First-principles data

Q: What does r2SCAN meta-GGA give for La3GaO6 in Cmc21 (temperature: 900, carriers: electrons, doping: 19)?
A: The thermoelectric power factor (PF) anisotropy ratio, best/worst axis, with electron doping optimised for the best axis (AMSET, T = 900 K) is 1.8, the zT_max (n-type, 900 K, assumed κ_lat) is 0.06, the conduction-band deformation potential is 1.6 eV, the high-frequency dielectric constant used as input to AMSET is 4.0, the zero-frequency dielectric constant ε(0) given to AMSET is 17.3 and the effective polar phonon energy is 59 meV.

Q: What does r2SCAN meta-GGA give for Ag2MgGeTe4 in I-4 (temperature: 900, carriers: electrons, doping: 19)?
A: The thermoelectric power factor (PF) anisotropy ratio, best/worst axis, with electron doping optimised for the best axis (AMSET, T = 900 K) is 2.1, the zT_max (n-type, 900 K, assumed κ_lat) is 0.77, the conduction-band deformation potential is 3.2 eV, the high-frequency dielectric constant used as input to AMSET is 9.8, the zero-frequency dielectric constant ε(0) given to AMSET is 11.8 and the effective polar phonon energy is 21 meV.